Calculated properties

Sn6In12Ag (R-3, rhombohedral)
functional: r2SCAN meta-GGA
average Bader charge of Ag: -0.23 e
average Bader charge of In: 0.07 e
average Bader charge of Sn: -0.09 e

Al2ZnIr2NiHf3 (Amm2, orthorhombic)
functional: r2SCAN meta-GGA
average Bader charge of Hf: 1.69 e
average Bader charge of Ni: -2.37 e
average Bader charge of Ir: -2.72 e
average Bader charge of Zn: -0.19 e
average Bader charge of Al: 1.47 e

NiCa6Sr2 (Fm-3m, cubic)
functional: r2SCAN meta-GGA
average Bader charge of Sr: 0.73 e
average Bader charge of Ca: 0.35 e
average Bader charge of Ni: -3.56 e

PdCuF6 (R-3, rhombohedral)
functional: r2SCAN meta-GGA
average Bader charge of Cu: 1.55 e
average Bader charge of Pd: 1.88 e
average Bader charge of F: -0.57 e

CaPtIn (P-62m)
functional: r2SCAN meta-GGA
average Bader charge of Ca: 1.40 e
average Bader charge of Pt: -1.62 e
average Bader charge of In: 0.22 e

D024 Pt3Ti (P63/mmc, hexagonal)
functional: r2SCAN meta-GGA
average Bader charge of Ti: 1.71 e
average Bader charge of Pt: -0.57 e

BiBa4AsO (I4mm, tetragonal)
functional: r2SCAN+rVV10
average Bader charge of Ba: 1.31 e
average Bader charge of Bi: -1.88 e
average Bader charge of As: -1.91 e
average Bader charge of O: -1.47 e

Ti3VSb2P6O24 (R3, rhombohedral)
functional: r2SCAN+U
average Bader charge of Ti: 2.26 e
average Bader charge of V: 1.69 e
average Bader charge of Sb: 2.09 e
average Bader charge of P: 3.89 e
average Bader charge of O: -1.50 e

C16H22N2 (P-1, triclinic)
functional: r2SCAN+rVV10
average Bader charge of C: 0.07 e
average Bader charge of H: 0.07 e
average Bader charge of N: -1.25 e

In8Pd3Sr3 (C2/m, monoclinic)
functional: r2SCAN meta-GGA
average Bader charge of Sr: 1.33 e
average Bader charge of Pd: -0.97 e
average Bader charge of In: -0.13 e

LaMg2Sb2 (P-3m1)
functional: r2SCAN+rVV10
average Bader charge of La: 1.46 e
average Bader charge of Mg: 1.55 e
average Bader charge of Sb: -2.28 e

Sc6Fe (Pnma)
functional: r2SCAN meta-GGA
average Bader charge of Sc: 0.67 e
average Bader charge of Fe: -3.62 e

Au3Cu2Pd3 (Pmmm, orthorhombic)
functional: r2SCAN meta-GGA
average Bader charge of Pd: -0.05 e
average Bader charge of Cu: 0.40 e
average Bader charge of Au: -0.21 e

Pd2FrS3 (R-3m, rhombohedral)
functional: r2SCAN+rVV10
average Bader charge of Fr: 0.82 e
average Bader charge of Pd: 0.39 e
average Bader charge of S: -0.53 e

plutonium monobismuthide (PuBi) (Fm-3m, cubic)
functional: r2SCAN+rVV10
average Bader charge of Pu: 1.41 e
average Bader charge of Bi: -1.41 e

Rb3Sc3HfSe8 (R-3m)
functional: r2SCAN+rVV10
average Bader charge of Rb: 0.80 e
average Bader charge of Sc: 1.82 e
average Bader charge of Hf: 2.13 e
average Bader charge of Se: -1.25 e